Simulation summary

Calculations on a tantalum substitutional on zirconium paired with hydrogen in an interstitial position in baddeleyite (O2Zr) with HSE06 yield a metastable transition level above valence band (+2/+1) of 4.36 eV, a metastable transition level below conduction band (+2/+1) of 0.85 eV, a metastable transition level above valence band (+1/0) of 3.06 eV and a metastable transition level below conduction band (+1/0) of 2.15 eV.
Calculations on a magnesium substitutional on hafnium paired with a silicon substitutional on hafnium in m-HfO2 with HSE06 yield a metastable transition level above valence band (-1/-2) of 1.33 eV and a metastable transition level below conduction band (-1/-2) of 4.36 eV.
Calculations on an aluminum substitutional on zirconium paired with a lanthanum substitutional on hafnium in hafnium zirconium oxide HfZrO4 [Pc] (an ordered alloy) with HSE06 (remark: the host may rearrange around Al_Zr–La_Hf(0)) yield a metastable transition level above valence band (0/-1) of 1.84 eV and a metastable transition level below conduction band (0/-1) of 3.74 eV.